| Crystal | Space group | System | Functional | Bulk modulus B [GPa] |
|---|---|---|---|---|
| Au2InO4 | I4_1/a, No. 88 | - | MACE-MPA-0 (machine-learned potential) | 119 |
| AlSeF | P-1, No. 2 | - | PET-MAD-S 1.6+D3(BJ) (machine-learned potential) | 30 |
| NdIrAs | I4_1md, No. 109 | - | SevenNet-l3i5 (machine-learned potential) | 117 |
| Ni8Ga | I4/mmm, No. 139 | - | r²SCAN | 209 |
| InAl4NSb4 | I-4 | at 1 GPa | r²SCAN | 73 |
| RhCoInAl | F-43m | - | PBEsol | 181 |
| K2Ru4As3P | Amm2 | - | SevenNet-l3i5 (machine-learned potential) | 38 |
| RbSnBi | P6_3mc, No. 186 | - | PBEsol | 21 |